Simulation summary

With PET-OMat-S (machine-learned potential), we obtain for AlCuNi (I4mm) an E_form of -0.35 eV atom⁻¹. Calculations on MoO12Re2W (P4mm) with GGA-PBEsol yield an E_form of -1.89 eV atom⁻¹. With GGA-PBE, we obtain for AlN4Sc3 (R-3m) (remark: doubtful: it includes the strain energy of another functional's geometry) an E_form of -1.71 eV atom⁻¹. Calculations on Mg3ZnGe4O12 (C2) with SevenNet-l3i5 (machine-learned potential) yield an E_form of -1.99 eV atom⁻¹. Calculations on Al2I2P2Zn (Fmm2) with PET-MAD-S 1.6+D3(BJ) (machine-learned potential) yield an E_form of -0.50 eV atom⁻¹. With PBE+D3(BJ), we obtain for Pt3SSe4Te (Cm) an E_form of -0.38 eV atom⁻¹. With GGA-PBEsol, we obtain for C3Si2Ta (P3m1) an E_form of 0.00 eV atom⁻¹. With GGA-PBE, we obtain for O4TaV (I4_1md) (remark: doubtful: it includes the strain energy of another functional's geometry) an E_form of -2.68 eV atom⁻¹. With DFT-LDA, we obtain for IrPd2PtSi4 (Pm) (remark: doubtful: it includes the strain energy of another functional's geometry) an E_form of -0.69 eV atom⁻¹. With GGA-PBEsol, we obtain for Cd2SSe (P3m1) an E_form of -0.60 eV atom⁻¹. Calculations on AlCu2InO16W4 (C2) with GGA-PBEsol yield an E_form of -1.98 eV atom⁻¹. Calculations on Rb2PdC2 (P-3m1) with DFT-LDA (remark: doubtful: it includes the strain energy of another functional's geometry) yield an E_form of 0.08 eV atom⁻¹. With PET-OMat-S (machine-learned potential), we obtain for Ge2N8SiSn3 (Cm) an E_form of 0.02 eV atom⁻¹. With GGA-PBE, we obtain for Ga3AlO6 (R3) (remark: doubtful: it includes the strain energy of another functional's geometry) an E_form of -2.07 eV atom⁻¹. With PET-OMAD-S+D3(BJ) (machine-learned potential), we obtain for Al4Mg3N8Zn3 (C2) an E_form of -0.85 eV atom⁻¹. Calculations on AlBi2O6Sc (R3) with DFT-LDA yield an E_form of -2.63 eV atom⁻¹. With PBE+D3(BJ), we obtain for a sheet of WCSe (Pmn21) (1 layer) an E_form of 0.56 eV atom⁻¹. Calculations on BeCdHgSe3 (P3m1) with r2SCAN meta-GGA yield an E_form of -0.54 eV atom⁻¹. Calculations on AlGaO3 (R32) with vdW-DF-cx yield an E_form of -2.59 eV atom⁻¹. Calculations on AuGe2 (Fm-3m) with DFT-LDA yield an E_form of 0.14 eV atom⁻¹. With WC, we obtain for Ti3VCo8Sn4 (Pm-3m) (remark: doubtful: it includes the strain energy of another functional's geometry) an E_form of -0.35 eV atom⁻¹. With optB88-vdW, we obtain for NiAl3 (Pnma) (remark: doubtful: it includes the strain energy of another functional's geometry) an E_form of -0.41 eV atom⁻¹. As measured, it has a formation enthalpy of -152 kJ/mol (ε, 298 K). Calculations on Ag3CuO2 (Ibam) with MACE-MPA-0 (machine-learned potential) yield an E_form of -0.20 eV atom⁻¹. With GGA-PBEsol, we obtain for Cs3KPb2O6 (Pm) an E_form of -1.28 eV atom⁻¹.